Computed values

crystal	space group	system	method	remark	phonon thermal conductivity in the a direction inside one 100 nm grain [W m⁻¹ K⁻¹]	κ_L along b in a single 100 nm grain [W m⁻¹ K⁻¹]	c-axis lattice thermal conductivity of a single 100 nm grain [W m⁻¹ K⁻¹]
KVOF3	Pnma	at 300 K	r2SCAN+U	-	0.79	2.0	0.69
neodymium magnesium titanate	No. 14	at 600 K	r2SCAN	-	2.4	2.0	2.4
Y3InO6	No. 148	at 300 K	r2SCAN	-	6.6	6.6	6.0
Zn3BeS4	No. 160	at 600 K	r2SCAN	-	5.4	5.4	3.5
Cu3In2(PO4)4	P21/c	at 600 K	r2SCAN	-	1.6	2.0	1.8
Y4C7	P21/c	at 300 K	r2SCAN	-	5.6	3.4	3.5
CsUO3Cl	No. 11	at 300 K	r2SCAN	-	0.52	1.9	0.33
aluminum niobate	No. 13	at 300 K	r2SCAN	-	7.5	4.7	8.7
MgSn2O3	No. 62	at 600 K	r2SCAN	-	1.2	2.6	1.4
Sr5Ca3Te8	R-3m	at 300 K	r2SCAN+rVV10	-	3.8	3.8	4.0
La3AgSiS7	P63	at 300 K	r2SCAN	-	1.1	1.1	2.8
Gd2W2O9	No. 14	at 300 K	r2SCAN	-	2.6	1.5	2.3
AuAlS2	No. 194	at 300 K	r2SCAN	-	9.0	9.0	11
Y2CS	No. 166	at 300 K	r2SCAN	-	9.6	9.6	5.2
LuNbO4	P2/c	at 600 K	r2SCAN	-	2.6	2.3	3.0
MgSbAsO6	No. 163	at 600 K	r2SCAN	-	5.3	5.3	2.4
NaSmGeO4	No. 62	at 300 K	r2SCAN	-	2.1	3.2	2.4
K2LiAlH6	R-3m	at 300 K	r2SCAN	-	3.3	3.3	2.9
TlCrP2O7	No. 14	at 600 K	r2SCAN+U	-	0.97	0.97	1.2
Zn2BeO3	No. 44	at 600 K	r2SCAN	-	9.0	6.2	5.8
LaCoIrO6	No. 149	at 300 K	r2SCAN+U	-	4.3	4.3	3.8
NaScP2S6	No. 43	at 600 K	r2SCAN	-	0.43	0.67	0.90
ordered Mg0.5Zn0.5Se	No. 156	at 300 K	r2SCAN+rVV10	-	8.0	8.0	6.0
YAgTeSe	No. 4	at 300 K	r2SCAN+rVV10	-	0.69	0.86	0.80
copper zinc silicon selenide	No. 31	at 300 K	r2SCAN	-	2.3	1.8	2.3
La3AgSnSe7	No. 173	at 300 K	r2SCAN+rVV10	-	0.76	0.76	1.1
BaFe2OS2	Pmmn	at 300 K	r2SCAN	-	3.7	2.4	2.1
MgNiW2O8	No. 1	at 600 K	r2SCAN+U	-	2.6	2.3	1.8
Na2Ho2B2TeO10	P21/c	at 300 K	r2SCAN	-	2.0	2.3	3.1
Ba3Bi2FeO9	No. 164	at 300 K	r2SCAN+U	metallic, and in good metals electrons carry most of the heat; the lattice part leaves out scattering by electrons, so may be too high	2.2	2.2	1.9
Zn2MnPd2O8	C2/m	at 300 K	r2SCAN	-	3.4	7.9	7.2
Cd3TeS2	Fdd2	at 300 K	r2SCAN+rVV10	-	1.6	1.2	1.5